First-principles data

r2SCAN meta-GGA predicts that Sn7Ge3 (space group P-1) has a magnetic moment per atom of 0.00 μ_B/atom.
r2SCAN meta-GGA predicts that K2Ba2SCl4 (space group Cmc21) has a density of 2.89 g/cc, a formation energy ΔE_cp relative to the most competing phases of 68 meV/atom and a cohesion energy of 4.00 eV/atom.
r2SCAN+U gives YCr2Mo5O12 (space group R3) a ΔH_f of -2.26 eV/atom.
r2SCAN meta-GGA gives BaC3P3O9NH10 (space group #2) a density of 2.63 g/cc, a formation energy ΔE_cp relative to the most competing phases of 119 meV/atom and a cohesion energy of 4.59 eV/atom.
r2SCAN meta-GGA predicts that YScZrO5 (space group P31m) has a V/N of 12.6 Å³ per atom.
r2SCAN meta-GGA gives the (101) surface plane of Li3Mn4N4 (lithium manganese nitride) (space group #121) (remark: perhaps lowered by a distortion) an E_surf of 1.20 J/m².
r2SCAN meta-GGA gives the (101) surface plane of BaPtI4 (barium platinum iodide) (space group #140) an E_surf of 0.18 J/m².
r2SCAN+rVV10 predicts that Hg5ZnP2O (space group I212121) (no spin) has a density of 8.24 g/cc, a cohesion energy of 1.74 eV/atom and a DOS at E_F of 0.037 per eV per atom.
r2SCAN meta-GGA gives Zr6AlGe (zirconium aluminum germanide) (space group #5) a density of 6.24 g/cc, a formation energy ΔE_cp relative to the most competing phases of 59 meV/atom, a cohesion energy of 5.60 eV/atom and a DOS at E_F of 1.06 per eV per atom.
r2SCAN meta-GGA predicts that intermetallic FePd2Cd (space group #123) has a V/N of 15.5 Å³ per atom.
r2SCAN meta-GGA predicts that the (110) surface of Ir2FeAl (space group Fm-3m) has a work function of 5.03 eV.
r2SCAN meta-GGA gives NaSiB3 (space group #166) a ΔH_f of -0.15 eV/atom.
AFQMC on the volume (with the RPA's size correction) predicts that ZnSiN2 (space group I-42d) has an AFQMC atomic volume of 10.29 Å³ per atom, a volume correction ΔV/V from AFQMC of 0.6 % and an AFQMC bulk modulus of 217 GPa.
r2SCAN meta-GGA gives Os12Ir5B17 (osmium iridium boride) (space group #187) an incompressibility of 360 GPa.
r2SCAN meta-GGA gives TlRuO4 (thallium ruthenium oxide) (space group #74) a theoretical E_g of 0.53 eV.
r2SCAN meta-GGA predicts that BaCr2ReO6 (barium chromium rhenium oxide) (space group #182) has a r²SCAN-calculated μ_0M_s of 0.00 T.